Calculated properties

a calculation of effective masses (r2SCAN on HSE06's structure, without spin-orbit coupling) predicts that HgNbO3 [C2/m] has a ⟨m_h*⟩ (r²SCAN) of 0.87 m0, a DOS effective mass of electrons m_de of 1.31 m0, an effective electron mass m_n* in the direction of lowest mass of 0.21 m0, an electron effective mass in the heaviest direction of 4.03 m0, an energy of the next band above the CBM at the same k-point, relative to the CBM of 0.89 eV and a hole DOS mass of 1.72 m0.
a calculation of effective masses (r2SCAN on HSE06's structure, without spin-orbit coupling) gives Ga4AlN5 [Imm2] a ⟨m_h*⟩ (r²SCAN) of 0.85 m0, a DOS effective mass of electrons m_de of 0.21 m0, an effective electron mass m_n* in the direction of lowest mass of 0.21 m0, an electron effective mass in the heaviest direction of 0.22 m0, an energy of the next band above the CBM at the same k-point, relative to the CBM of 2.39 eV and a hole DOS mass of 2.31 m0.
a calculation of effective masses (r2SCAN on HSE06's structure, without spin-orbit coupling) gives monoclinic MgWO4 a ⟨m_h*⟩ (r²SCAN) of 3.46 m0, a DOS effective mass of electrons m_de of 2.97 m0, an effective electron mass m_n* in the direction of lowest mass of 1.96 m0, an electron effective mass in the heaviest direction of 6.42 m0, an energy of the next band above the CBM at the same k-point, relative to the CBM of 0.58 eV and a hole DOS mass of 7.68 m0.
a calculation of effective masses (r2SCAN on HSE06's structure, without spin-orbit coupling) predicts that CaCu2O2 [#141] has a ⟨m_h*⟩ (r²SCAN) of 1.76 m0, a DOS effective mass of electrons m_de of 0.28 m0, an effective electron mass m_n* in the direction of lowest mass of 0.25 m0, an electron effective mass in the heaviest direction of 0.40 m0, an energy of the next band above the CBM at the same k-point, relative to the CBM of 0.32 eV and a hole DOS mass of 3.21 m0.
a calculation of effective masses (r2SCAN on HSE06's structure, without spin-orbit coupling) gives TlHS [P21/m] a ⟨m_h*⟩ (r²SCAN) of 0.55 m0, a DOS effective mass of electrons m_de of 0.74 m0, an effective electron mass m_n* in the direction of lowest mass of 0.30 m0, an electron effective mass in the heaviest direction of 0.66 m0, an energy of the next band above the CBM at the same k-point, relative to the CBM of 0.65 eV and a hole DOS mass of 0.93 m0.
a calculation of effective masses (r2SCAN on HSE06's structure, without spin-orbit coupling) gives RbKO2 [P-62m] a ⟨m_h*⟩ (r²SCAN) of 7.11 m0, a DOS effective mass of electrons m_de of 0.75 m0, an effective electron mass m_n* in the direction of lowest mass of 0.72 m0, an electron effective mass in the heaviest direction of 0.87 m0, an energy of the next band above the CBM at the same k-point, relative to the CBM of 0.70 eV and a hole DOS mass of 9.37 m0.
a calculation of effective masses (r2SCAN on HSE06's structure, without spin-orbit coupling) gives RaPoO3 [#161] a ⟨m_h*⟩ (r²SCAN) of 0.78 m0, a DOS effective mass of electrons m_de of 1.59 m0, an effective electron mass m_n* in the direction of lowest mass of 0.55 m0, an electron effective mass in the heaviest direction of 0.75 m0, an energy of the next band above the CBM at the same k-point, relative to the CBM of 0.04 eV and a hole DOS mass of 0.76 m0.
a calculation of effective masses (r2SCAN on HSE06's structure, without spin-orbit coupling) predicts that SrCu2O2 [#141] has a ⟨m_h*⟩ (r²SCAN) of 2.04 m0, a DOS effective mass of electrons m_de of 1.31 m0, an effective electron mass m_n* in the direction of lowest mass of 0.61 m0, an electron effective mass in the heaviest direction of 1.18 m0, an energy of the next band above the CBM at the same k-point, relative to the CBM of 0.02 eV and a hole DOS mass of 3.59 m0.
a calculation of effective masses (r2SCAN on HSE06's structure, without spin-orbit coupling) predicts that BaSrO2 [#141] has a ⟨m_h*⟩ (r²SCAN) of 1.02 m0, a DOS effective mass of electrons m_de of 0.83 m0, an effective electron mass m_n* in the direction of lowest mass of 0.49 m0, an electron effective mass in the heaviest direction of 0.66 m0, an energy of the next band above the CBM at the same k-point, relative to the CBM of 1.30 eV and a hole DOS mass of 5.57 m0.
a calculation of effective masses (r2SCAN on HSE06's structure, without spin-orbit coupling) predicts that pyrochlore In2Ge2O7 has a ⟨m_h*⟩ (r²SCAN) of 4.02 m0, a DOS effective mass of electrons m_de of 0.23 m0, an effective electron mass m_n* in the direction of lowest mass of 0.23 m0, an electron effective mass in the heaviest direction of 0.23 m0, an energy of the next band above the CBM at the same k-point, relative to the CBM of 3.38 eV and a hole DOS mass of 13.62 m0.
a calculation of effective masses (r2SCAN on HSE06's structure, without spin-orbit coupling) gives PbO [P4/nmm] a ⟨m_h*⟩ (r²SCAN) of 1.44 m0, a DOS effective mass of electrons m_de of 0.82 m0, an effective electron mass m_n* in the direction of lowest mass of 0.49 m0, an electron effective mass in the heaviest direction of 0.53 m0, an energy of the next band above the CBM at the same k-point, relative to the CBM of 0.00 eV and a hole DOS mass of 2.92 m0.
r2SCAN predicts that AuAlO2 [R-3m] has a ⟨m_h*⟩ (r²SCAN) of 0.54 m0, a DOS effective mass of electrons m_de of 0.72 m0, an effective electron mass m_n* in the direction of lowest mass of 0.28 m0, an electron effective mass in the heaviest direction of 1.20 m0, an energy of the next band above the CBM at the same k-point, relative to the CBM of 4.35 eV and a hole DOS mass of 2.73 m0.
a calculation of effective masses (r2SCAN on HSE06's structure, without spin-orbit coupling) gives In2GeSiO6 [#149] a ⟨m_h*⟩ (r²SCAN) of 0.65 m0, a DOS effective mass of electrons m_de of 0.32 m0, an effective electron mass m_n* in the direction of lowest mass of 0.23 m0, an electron effective mass in the heaviest direction of 0.39 m0, an energy of the next band above the CBM at the same k-point, relative to the CBM of 3.40 eV and a hole DOS mass of 1.18 m0.
a calculation of effective masses (r2SCAN on HSE06's structure, without spin-orbit coupling) predicts that InAlO2 [#198] has a ⟨m_h*⟩ (r²SCAN) of 0.37 m0, a DOS effective mass of electrons m_de of 4.46 m0, an effective electron mass m_n* in the direction of lowest mass of 0.80 m0, an electron effective mass in the heaviest direction of 0.80 m0, an energy of the next band above the CBM at the same k-point, relative to the CBM of 0.24 eV and a hole DOS mass of 0.36 m0.
a calculation of effective masses (r2SCAN on HSE06's structure, without spin-orbit coupling) predicts that Ba2HgWO6 [#87] has a ⟨m_h*⟩ (r²SCAN) of 0.85 m0, a DOS effective mass of electrons m_de of 0.61 m0, an effective electron mass m_n* in the direction of lowest mass of 0.37 m0, an electron effective mass in the heaviest direction of 0.43 m0, an energy of the next band above the CBM at the same k-point, relative to the CBM of 1.02 eV and a hole DOS mass of 5.01 m0.
a calculation of effective masses (r2SCAN on HSE06's structure, without spin-orbit coupling) gives Pb2ScSbO6 [P312] a ⟨m_h*⟩ (r²SCAN) of 1.24 m0, a DOS effective mass of electrons m_de of 0.59 m0, an effective electron mass m_n* in the direction of lowest mass of 0.51 m0, an electron effective mass in the heaviest direction of 0.67 m0, an energy of the next band above the CBM at the same k-point, relative to the CBM of 1.56 eV and a hole DOS mass of 1.20 m0.
a calculation of effective masses (r2SCAN on HSE06's structure, without spin-orbit coupling) predicts that NaSbO2 [C2/c] has a ⟨m_h*⟩ (r²SCAN) of 1.49 m0, a DOS effective mass of electrons m_de of 0.53 m0, an effective electron mass m_n* in the direction of lowest mass of 0.42 m0, an electron effective mass in the heaviest direction of 0.73 m0, an energy of the next band above the CBM at the same k-point, relative to the CBM of 1.50 eV and a hole DOS mass of 2.50 m0.
a calculation of effective masses (r2SCAN on HSE06's structure, without spin-orbit coupling) predicts that Mg4P2Te [I-4m2] has a ⟨m_h*⟩ (r²SCAN) of 0.86 m0, a DOS effective mass of electrons m_de of 0.56 m0, an effective electron mass m_n* in the direction of lowest mass of 0.32 m0, an electron effective mass in the heaviest direction of 0.56 m0, an energy of the next band above the CBM at the same k-point, relative to the CBM of 0.26 eV and a hole DOS mass of 3.11 m0.
a calculation of effective masses (r2SCAN on HSE06's structure, without spin-orbit coupling) gives MgGa2N2 [#166] a ⟨m_h*⟩ (r²SCAN) of 0.50 m0, a DOS effective mass of electrons m_de of 0.88 m0, an effective electron mass m_n* in the direction of lowest mass of 0.37 m0, an electron effective mass in the heaviest direction of 0.42 m0, an energy of the next band above the CBM at the same k-point, relative to the CBM of 3.36 eV and a hole DOS mass of 2.31 m0.